Simulation summary

Within HISS, N on O's site near the interface of amorphous HfO2 on amorphous InGaZn4O7 (0.2 Å into the amorphous InGaZn4O7 from interface 2, at a site bonded to 2 Hf + 1 Zn) (remark: one site in one model; a metastable level in HSE06; the glass itself may hold the carrier; the same calculation in HSE06 missed its lab check) is found to have a (+2/+1) charge transition level above the a-InGaZn₄O₇ VBM of 2.62 eV.